Computed values

Formula & System & Theory & Remark & Energy relative to the polar Pca21 phase [meV per formula unit] \\
\hline
HfO₂ in the orthorhombic Pbcn structure with 12.5% Ce substitution on the cation sublattice & fully relaxed, single Hf₂₈Ce₄O₆₄ SQS & r²SCAN & not checked against measurements & 24.1 \\
monoclinic P21/c phase of Hf₀.₅Zr₀.₅O₂ with 3.12 cat.% Si and an uncompensated O-vacancy site fraction of 1.56% & fully relaxed, single Zr₁₆Hf₁₅SiO₆₃ SQS & r²SCAN+rVV10 & not checked against measurements & -24.9 \\
t-phase Hf₀.₅Zr₀.₅O₂ (space group P42/nmc) with 6.25 cation% In and 6.25 cation% Ta & fully relaxed, single Hf₁₄Zr₁₄In₂Ta₂O₆₄ SQS & LDA & the same calculation in r2SCAN+rVV10 missed its lab check & 43.7 \\
In-Nb co-doped m-ZrO₂ (P21/c), 6.25 cat% In and 6.25 cat% Nb & fully relaxed, single Zr₂₈In₂Nb₂O₆₄ SQS & r²SCAN+rVV10 & not checked against measurements & -27.2 \\
Y-doped antipolar orthorhombic Pbca HfO₂ with 18.8% Y on the cation sites and 4.69% charge-compensating O vacancies on the O sites & fully relaxed, single Hf₂₆Y₆O₆₁ SQS & r²SCAN & not checked against measurements; the polar phase is strongly distorted; a more distorted form of the stress-free antipolar phase is lower & 2.3 \\
antipolar orthorhombic (Pbca) HfO2 with V on 12.5% of the cation sites and N on 6.25% of the anion sites & stress-free, one quasi-random Hf28V4O60N4 cell & LDA & not checked against measurements & -0.6 \\
Hf₀.₅Zr₀.₅O₂ in the orthorhombic Pbcn structure with 12.5% Sn substitution on the cation sublattice & fully relaxed, single Hf₁₄Zr₁₄Sn₄O₆₄ SQS & PBEsol & not checked against measurements & 41.4 \\
Si-doped t-HfO₂ (P42/nmc, 6.25% Si on cation sites) & fully relaxed, single Hf₃₀Si₂O₆₄ SQS & r²SCAN & the same calculation in r2SCAN+rVV10 missed its lab check; the tetragonal cell is distorted, and is tetragonal only on average & -11.7 \\
monoclinic P21/c phase of Hf₀.₅Zr₀.₅O₂ with 3.12 cat.% Ge and an uncompensated O-vacancy site fraction of 3.12% & fully relaxed, single Zr₁₆Hf₁₅GeO₆₂ SQS & r²SCAN+rVV10 & not checked against measurements & -39.0 \\
antipolar orthorhombic Hf₀.₅Zr₀.₅O₂ (Pbca) with 6.25 cat.% Al, 3.12 cat.% Si and charge-compensating oxygen vacancies (1.56% of O sites) & fully relaxed, single Zr₁₅Hf₁₄Al₂SiO₆₃ SQS & HSE06 on r²SCAN+rVV10 geometries & not checked against measurements; the polar phase is strongly distorted & 17.4 \\
monoclinic (P21/c) ZrO2 with Ge on 6.25% of the cation sites and uncompensated vacancies on 3.12% of the O sites & stress-free, one quasi-random Zr30Ge2O62 cell & HSE06 on r²SCAN+rVV10 geometries & not checked against measurements & -43.3 \\
HfO₂:Lu (12.5 cat%) in the monoclinic P21/c phase with compensating V_O on 3.12% of sites & fully relaxed, single Hf₂₈Lu₄O₆₂ SQS & PBEsol & not checked against measurements & -42.7 \\
Ni:HfO₂ in the non-polar Pbcn phase, with Ni on 6.25% of cation sites and compensating V_O on 3.12% of O sites & fully relaxed, single Hf₃₀Ni₂O₆₂ SQS & HSE06 on r²SCAN+rVV10 geometries & not checked against measurements & 31.9 \\
HfO₂:Sc (12.5 cat%) in the monoclinic P21/c phase with compensating V_O on 3.12% of sites & fully relaxed, single Hf₂₈Sc₄O₆₂ SQS & LDA & not checked against measurements & -45.4 \\
Zr:HfO₂ (monoclinic P21/c, 25% cation substitution, adjacent cation planes ⊥ polar-phase a axis filled in sequence) & σ = 0, Hf₂₄Zr₈O₆₄ supercell & r²SCAN+rVV10 & not checked against measurements & -41.5 \\
antipolar o-Hf₀.₅Zr₀.₅O₂ (Pbca) with Ce substituted at 25% of the cation sites & fully relaxed, single Hf₁₂Zr₁₂Ce₈O₆₄ SQS & PBEsol & not checked against measurements & 2.4 \\
gallium and niobium co-doped Hf₀.₅Zr₀.₅O₂, antipolar orthorhombic phase (Pbca), at 12.5% and 12.5% of cation sites, respectively & fully relaxed, single Hf₁₂Zr₁₂Ga₄Nb₄O₆₄ SQS & HSE06 on r²SCAN+rVV10 geometries & not checked against measurements & 30.8 \\
Gd,F-codoped t-Hf₀.₅Zr₀.₅O₂ (P42/nmc) with 3.12% Gd on the cation sublattice and 1.56% F on the anion sublattice & fully relaxed, single Zr₁₆Hf₁₅GdO₆₃F SQS & r²SCAN & the same calculation in r2SCAN+rVV10 missed its lab check & 54.2 \\
tetragonal (P42/nmc) ZrO2 with Ca on 3.12% of the cation sites, compensating vacancies on 1.56% of the O sites and uncompensated vacancies on 1.56% of the O sites & stress-free, one quasi-random Zr31CaO62 cell & r²SCAN+rVV10 & this method missed its lab check & 10.7 \\
scandium and niobium co-doped HfO₂, antipolar orthorhombic phase (Pbca), at 6.25% and 6.25% of cation sites, respectively & fully relaxed, single Hf₂₈Sc₂Nb₂O₆₄ SQS & HSE06 on r²SCAN+rVV10 geometries & not checked against measurements & -9.9 \\
t-phase (P42/nmc) HfO₂ with La and Sc dopants on 6.25% and 6.25% of the cation sites and compensating vacancies on 3.12% of the O sublattice & fully relaxed, single Hf₂₈La₂Sc₂O₆₂ SQS & LDA & the same calculation in r2SCAN+rVV10 missed its lab check; the tetragonal cell is distorted, and is tetragonal only on average & -19.7 \\
monoclinic (P21/c) HfO2 with Ti on 25% of the cation sites & stress-free, one quasi-random Hf24Ti8O64 cell & PBEsol & not checked against measurements & -81.2 \\
Be-doped tetragonal (P42/nmc) ZrO₂ with Be on 6.25% of cation sites and compensating vacancies on 3.12% of O sites & fully relaxed, single Zr₃₀Be₂O₆₂ SQS & r²SCAN & the same calculation in r2SCAN+rVV10 missed its lab check & -31.8 \\
antipolar orthorhombic (Pbca) ZrO₂ where Si occupies 6.25% of the cation sites and uncompensated vacancies occupy 3.12% of the O sites & fully relaxed, single Zr₃₀Si₂O₆₂ SQS & r²SCAN+rVV10 & not checked against measurements & 21.4 \\